Calculated properties

* trigonal ScAl₂BO₂ [No. 164]: DFT (r2SCAN) computed band gap 0.20 eV
* hexagonal BaTlSn₄ [No. 191]: DFT (r2SCAN) resistivity at 300 K of a square wire 8 nm wide in r2SCAN 37.3 μΩ cm